an O vacancy near the amorphous-Al2O3/bixbyite-In2O3(001) interface (0.1 Å into the amorphous Al2O3 from interface 1, total charge +2, reaction: H in the O vacancy + H on a nearby anion → the vacancy + H2) was studied in r²SCAN (remark: one path at one site in one model; an end point may not be fully relaxed; may include a change elsewhere in the stack; more than one step, with one saddle converged; the path dips below its end; the reactants have a lower arrangement; only H's modes are counted; not checked against measurements), where its ΔZPE of the forward barrier for H equals -0.133 eV, its zero-point energy of the transition state minus that of the reactant state, with deuterium equals -0.094 eV, its zero-point energy correction to the reverse barrier for hydrogen equals -0.058 eV, its ΔZPE‡_rev (D) equals -0.041 eV, its ΔZPE of reaction for H equals -0.075 eV and its zero-point vibrational energy (ZPVE) correction to the energy of reaction, deuterium case equals -0.053 eV.
Within r²SCAN, vacant O site near the boundary between non-crystalline Al2O3 and non-crystalline In3GaZn2O8 (0.6 Å into the amorphous In3GaZn2O8 from interface 2, total charge +1, reaction: H in the O vacancy → the vacancy + H on a nearby anion) (remark: one path at one site in one model; the products have a lower arrangement; only H's modes are counted; not checked against measurements) is found to have a ΔZPE of the forward barrier for H of -0.069 eV, a zero-point energy of the transition state minus that of the reactant state, with deuterium of -0.049 eV, a zero-point energy correction to the reverse barrier for hydrogen of -0.178 eV, a ΔZPE‡_rev (D) of -0.126 eV, a ΔZPE of reaction for H of 0.109 eV and a zero-point vibrational energy (ZPVE) correction to the energy of reaction, deuterium case of 0.077 eV.
O vacancy near the amorphous SiO2/amorphous InGaZnO4 interface (model 2) (2.1 Å into the amorphous InGaZnO4 from interface 2, total charge +2, reaction: H in the O vacancy + H on a nearby anion → the vacancy + H2) was studied in r²SCAN (remark: one path at one site in one model; only H's modes are counted; not checked against measurements), where its ΔZPE of the forward barrier for H equals -0.089 eV, its zero-point energy of the transition state minus that of the reactant state, with deuterium equals -0.063 eV, its zero-point energy correction to the reverse barrier for hydrogen equals -0.026 eV, its ΔZPE‡_rev (D) equals -0.018 eV, its ΔZPE of reaction for H equals -0.063 eV and its zero-point vibrational energy (ZPVE) correction to the energy of reaction, deuterium case equals -0.044 eV.
an N dangling bond (backed by two Si and one Ga) near the interface of Si3N4 on the polar faces of GaN (1.5 Å into the amorphous Si3N4 from interface 1, the Ga face, (0001), of GaN against Si3N4, total charge 0, reaction: N-H + H′2 → N-H′ + HH′) was studied in r²SCAN (remark: one path at one site in one model; only H's modes are counted; not checked against measurements), where its ΔZPE of the forward barrier for H equals -0.108 eV, its zero-point energy of the transition state minus that of the reactant state, with deuterium equals -0.076 eV, its zero-point energy correction to the reverse barrier for hydrogen equals -0.108 eV, its ΔZPE‡_rev (D) equals -0.077 eV, its ΔZPE of reaction for H equals 0.000 eV and its zero-point vibrational energy (ZPVE) correction to the energy of reaction, deuterium case equals 0.000 eV.
Within r²SCAN, an N dangling bond (backed by two Ga and one Al) near the interface of Al2O3 on Al0.25Ga0.75N(0001) (1.1 Å into the Al0.25Ga0.75N from interface 2, the N face, (000-1), of Al0.25Ga0.75N against Al2O3, total charge 0, reaction: N-H + H′2 → N-H′ + HH′) (remark: one path at one site in one model; only H's modes are counted; not checked against measurements) is found to have a ΔZPE of the forward barrier for H of -0.140 eV, a zero-point energy of the transition state minus that of the reactant state, with deuterium of -0.099 eV, a zero-point energy correction to the reverse barrier for hydrogen of -0.139 eV, a ΔZPE‡_rev (D) of -0.099 eV, a ΔZPE of reaction for H of 0.000 eV and a zero-point vibrational energy (ZPVE) correction to the energy of reaction, deuterium case of 0.000 eV.
vacant O site near the boundary between non-crystalline HfO2 and non-crystalline In2O3 (0.0 Å into the amorphous HfO2 from interface 1, total charge 0, reaction: the O vacancy + H2 → 2 H on its cations) was studied in r²SCAN (remark: one path at one site in one model; may include a change elsewhere in the stack; only H's modes are counted; not checked against measurements), where its ΔZPE of the forward barrier for H equals -0.198 eV, its zero-point energy of the transition state minus that of the reactant state, with deuterium equals -0.140 eV, its zero-point energy correction to the reverse barrier for hydrogen equals -0.125 eV, its ΔZPE‡_rev (D) equals -0.088 eV, its ΔZPE of reaction for H equals -0.074 eV and its zero-point vibrational energy (ZPVE) correction to the energy of reaction, deuterium case equals -0.052 eV.
an O3≡Ge• dangling bond near the GeO2/Ge(001) interface (3.7 Å into the amorphous GeO2 from interface 2, total charge 0, reaction: Ge• + H2 → Ge-H + H) was studied in r²SCAN (remark: one path at one site in one model; only H's modes are counted; not checked against measurements), where its ΔZPE of the forward barrier for H equals -0.095 eV, its zero-point energy of the transition state minus that of the reactant state, with deuterium equals -0.067 eV, its zero-point energy correction to the reverse barrier for hydrogen equals -0.011 eV, its ΔZPE‡_rev (D) equals -0.008 eV, its ΔZPE of reaction for H equals -0.083 eV and its zero-point vibrational energy (ZPVE) correction to the energy of reaction, deuterium case equals -0.059 eV.
a near-interface Si dangling bond with three C back-bonds at nitrided SiO2 on polar-face 4H-SiC (0.7 Å into the 4H-SiC from interface 1, the Si face, (0001), of 4H-SiC against nitrided SiO2, total charge +1, reaction: Si-H + H in a bond of the channel → bare Si + H2) was studied in r²SCAN (remark: one path at one site in one model; the bonds that change differ from those named; only H's modes are counted; the same calculation in HSE06 missed its lab check), where its ΔZPE of the forward barrier for H equals -0.099 eV, its zero-point energy of the transition state minus that of the reactant state, with deuterium equals -0.070 eV, its zero-point energy correction to the reverse barrier for hydrogen equals -0.002 eV, its ΔZPE‡_rev (D) equals -0.002 eV, its ΔZPE of reaction for H equals -0.097 eV and its zero-point vibrational energy (ZPVE) correction to the energy of reaction, deuterium case equals -0.068 eV.
Al2O3/GaN(0001) interface with a nearby oxygen vacancy (4.8 Å into the amorphous Al2O3 from interface 1, the Ga face, (0001), of GaN against Al2O3, total charge +1, reaction: H in the O vacancy → the vacancy + H on a nearby anion) was studied in r²SCAN (remark: one path at one site in one model; only H's modes are counted; not checked against measurements), where its ΔZPE of the forward barrier for H equals -0.075 eV, its zero-point energy of the transition state minus that of the reactant state, with deuterium equals -0.053 eV, its zero-point energy correction to the reverse barrier for hydrogen equals -0.160 eV, its ΔZPE‡_rev (D) equals -0.113 eV, its ΔZPE of reaction for H equals 0.085 eV and its zero-point vibrational energy (ZPVE) correction to the energy of reaction, deuterium case equals 0.060 eV.
the Si dangling bond with one Ge, one O and one Si neighbour near the interface of HfO2/SiO2 on (001)-oriented Si0.75Ge0.25 strained to Si (0.6 Å into the Si0.75Ge0.25 from interface 1, the upper (001) face of Si0.75Ge0.25 against SiO2, total charge -1, reaction: Si-H → H in one of that atom's back bonds) was studied in r²SCAN (remark: one path at one site in one model; the end is hardly a minimum; a carrier stays in the bands, so the reacting atoms have another charge; only H's modes are counted, with one too many at the saddle; the same calculation in HSE06 missed its lab check), where its ΔZPE of the forward barrier for H equals -0.043 eV, its zero-point energy of the transition state minus that of the reactant state, with deuterium equals -0.030 eV, its zero-point energy correction to the reverse barrier for hydrogen equals -0.013 eV, its ΔZPE‡_rev (D) equals -0.009 eV, its ΔZPE of reaction for H equals -0.030 eV and its zero-point vibrational energy (ZPVE) correction to the energy of reaction, deuterium case equals -0.021 eV.
Within r²SCAN, a Si dangling bond (backed by three O) near the interface of SiO2 on Si0.75Ge0.25(001) strained to Si (3.6 Å into the amorphous SiO2 from interface 2, total charge 0, reaction: Si• + HCl → Si-Cl + H) (remark: one path at one site in one model; the released atom ends up bonded, not free; an end point may not be fully relaxed; more than one step, with one saddle converged; the path dips below its start; only H's modes are counted, with one too many at the saddle; not checked against measurements) is found to have a ΔZPE of the forward barrier for H of 0.058 eV, a zero-point energy of the transition state minus that of the reactant state, with deuterium of 0.041 eV, a zero-point energy correction to the reverse barrier for hydrogen of -0.052 eV, a ΔZPE‡_rev (D) of -0.037 eV, a ΔZPE of reaction for H of 0.109 eV and a zero-point vibrational energy (ZPVE) correction to the energy of reaction, deuterium case of 0.077 eV.
A Si dangling bond (backed by three Si, a model of the Pb1 centre) near the interface of Si4O5N2/Si(001) (1.0 Å into the Si from interface 2, total charge 0, reaction: Si-H + H2O → Si-OH + H2) was studied in r²SCAN (remark: one path at one site in one model; the bonds that change differ from those named; the products have a lower arrangement; only H's modes are counted; not checked against measurements), where its ΔZPE of the forward barrier for H equals -0.157 eV, its zero-point energy of the transition state minus that of the reactant state, with deuterium equals -0.111 eV, its zero-point energy correction to the reverse barrier for hydrogen equals -0.049 eV, its ΔZPE‡_rev (D) equals -0.035 eV, its ΔZPE of reaction for H equals -0.108 eV and its zero-point vibrational energy (ZPVE) correction to the energy of reaction, deuterium case equals -0.077 eV.
Within r²SCAN, vacant O site near the boundary between non-crystalline HfO2 and non-crystalline InGaZn4O7 (5.4 Å into the amorphous HfO2 from interface 1, total charge 0, reaction: the O vacancy + H2 → 2 H on its cations) (remark: one path at one site in one model; only H's modes are counted, with one too many at the saddle; not checked against measurements) is found to have a ΔZPE of the forward barrier for H of -0.094 eV, a zero-point energy of the transition state minus that of the reactant state, with deuterium of -0.067 eV, a zero-point energy correction to the reverse barrier for hydrogen of -0.078 eV, a ΔZPE‡_rev (D) of -0.055 eV, a ΔZPE of reaction for H of -0.016 eV and a zero-point vibrational energy (ZPVE) correction to the energy of reaction, deuterium case of -0.011 eV.
an N dangling bond (backed by two Si) near the interface of nitrided SiO2 on Si(001) (1.9 Å into the amorphous SiO2 from interface 2, total charge +1, reaction: N-H + H in a bond of the channel → bare N + H2) was studied in r²SCAN (remark: one path at one site in one model; the H2 is bound to the site; an end point may not be fully relaxed; more than one step, with one saddle converged; the path dips below its start; the reactants have a lower arrangement; only H's modes are counted; not checked against measurements), where its ΔZPE of the forward barrier for H equals -0.090 eV, its zero-point energy of the transition state minus that of the reactant state, with deuterium equals -0.064 eV, its zero-point energy correction to the reverse barrier for hydrogen equals -0.048 eV, its ΔZPE‡_rev (D) equals -0.034 eV, its ΔZPE of reaction for H equals -0.042 eV and its zero-point vibrational energy (ZPVE) correction to the energy of reaction, deuterium case equals -0.030 eV.
Within r²SCAN, a regular O atom near the interface of amorphous SiO2 on β-Ga2O3(-201) (0.4 Å into the amorphous SiO2 from interface 2, total charge +1, reaction: O-H → H on another O, sought towards the channel's middle) (remark: one path at one site in one model; only H's modes are counted; not checked against measurements) is found to have a ΔZPE of the forward barrier for H of -0.128 eV, a zero-point energy of the transition state minus that of the reactant state, with deuterium of -0.091 eV, a zero-point energy correction to the reverse barrier for hydrogen of -0.138 eV, a ΔZPE‡_rev (D) of -0.097 eV, a ΔZPE of reaction for H of 0.010 eV and a zero-point vibrational energy (ZPVE) correction to the energy of reaction, deuterium case of 0.007 eV.
Within r²SCAN, an As dangling bond (backed by one Al, one Ga and one In) near the interface of Al2O3 on As-terminated In0.5Ga0.5As(001) (1.1 Å into the In0.5Ga0.5As from interface 1, the upper As-terminated (001) face of In0.5Ga0.5As against Al2O3, total charge 0, reaction: As-H → bare As + H in a nearby bond) (remark: one path at one site in one model; the bonds that change differ from those named; only H's modes are counted; not checked against measurements) is found to have a ΔZPE of the forward barrier for H of -0.106 eV, a zero-point energy of the transition state minus that of the reactant state, with deuterium of -0.075 eV, a zero-point energy correction to the reverse barrier for hydrogen of -0.095 eV, a ΔZPE‡_rev (D) of -0.067 eV, a ΔZPE of reaction for H of -0.011 eV and a zero-point vibrational energy (ZPVE) correction to the energy of reaction, deuterium case of -0.008 eV.